DFT results

* slab model of the orthorhombic Pca21 ZrO₂ (001) surface (free-standing, 6 cation layers), polar axis along c, uptake of 3 H₂O per face per 27 Å² cell, face polarity as cut: HSE06 on r2SCAN+rVV10 geometries (remark: not checked against measurements; the film left that phase as it relaxed, and what it became depends on the search) surface excess energy per unit area relative to the parent crystal and gaseous H₂O at 0 K, averaged over both sides -0.432 J m⁻², E_form from bulk monoclinic P21/c and free molecular H₂O at 0 K -57.4 meV per cation
* CH₃CH(CH₃)NCHCHNC(CH)CH₃ on Al/Co-terminated CoAl(110): rev-vdW-DF2 Bader net charge Q_ads -1.96 e, adsorption-induced work function shift Δφ for a surface area of 1.6 nm² per adsorbate -0.74 eV, top harmonic vibrational frequency of the adsorbed species 3032 cm-1
* an isolated pair of neutral N and Nb atoms, lowest electronic state found, classical scattering by the repulsive part of the potential, by centre-of-mass energy: scalar-relativistic PBE0 (remark: not checked against measurements) cross section for momentum transfer at an energy of 100 eV 2.45 Å², cross section for momentum transfer at an energy of 300 eV 1.52 Å², cross section for momentum transfer at an energy of 1000 eV 0.735 Å², cross section for momentum transfer at an energy of 3000 eV 0.325 Å²
* cubic Sc₂O₃, B interstitial (Bᵢ), in the lowest-energy configuration along its migration path: r²SCAN (remark: a rival form or path lies close; not checked against measurements) lowest diagonal component of the elastic dipole tensor in its principal axes, for charge state +3 and a Fermi level at the valence band edge (positive if it swells the crystal) 9.9 eV, second-largest principal value of the elastic dipole tensor Pij at q = +3 with the Fermi level at the valence band edge (positive sign for expansion) 13.7 eV, most positive principal value of the elastic dipole tensor for charge state +3, Fermi level pinned at the VBM (positive for an expansive defect) 16.4 eV
* TiN(100) (clean surface), C atom (in C3H7Cl2Si; bonded to 3 H and C) of reacted Si(nPr)Cl3 (split into C3H7Cl2Si (on Ti) and Cl (on Ti)), areal coverage of 0.86 per square nanometer: r2SCAN on r2SCAN+rVV10 geometries (remark: other products may be lower) ground-state Bader charge of C 0.00 e, Bader charge of C with the core hole (hole charge included) -1.10 e, Bader electrons gained by the adsorbate upon core-hole creation (overestimates the charge transfer) 0.43
* amorphous Al₂O₃ with a surface F density of 7.2 nm⁻², reaction [C6H7N]* + MoO2Cl2 → [C6H7N]·MoO2Cl2 at a full inhibitor layer of aniline (bound by aniline → aniline*; 0.9 per nm²), 1.11 nm² supercell, gas pressure 10 Pa: transition-state theory on ωB97M-V//r2SCAN+rVV10 (remark: not checked against measurements; one patch of a glass that a learned potential made; the slab has a lower form; with estimated vibrations) kB T² d ln k/dT for the reaction from the adsorbed state at 400 °C 1.51 eV, log10[k(400 °C)/s⁻¹] for the adsorbed precursor state reacting 1.9, base-10 logarithm of the reverse rate coefficient in s⁻¹ at 400 °C 12.7, Ea,des of the gaseous product at 400 °C (Arrhenius) 0.93 eV, log10(k_des/s⁻¹) of the gaseous product at 400 °C 11.3, log10 of the fraction of impinging molecules that react at 400 °C -10.1
* hydroxylated m-HfO₂(1̄11) slab with 2.3 singly coordinated and 2.3 bridge-bonded OH groups per nm² of surface, surface Hf atom (bonded to 7 O, and to F of the adsorbate; 1.9 Å below the adsorbate-free surface's top heavy atom) beside intact adsorbed WF6, areal coverage of 0.76 per square nanometer: PBEsol ΔSCF on r2SCAN+rVV10 geometries (remark: its lab check passed, but had no case like this; less sure for a transition metal in a compound) ΔEB(Hf 4f7/2) relative to the substrate line 0.38 eV
* model SiOCH: methylated a-SiO₂, 2.8 Si-CH₃ nm⁻², 1.4 OH nm⁻², tricarbonyl(trimethylenemethane)ruthenium adsorbed, 1.45 nm² supercell: ωB97M-V//r2SCAN+rVV10 (remark: not checked against measurements; one patch of a glass that a learned potential made; the slab may have a lower form) adsorption energy for molecular (undissociated) adsorption, negative if favorable -0.64 eV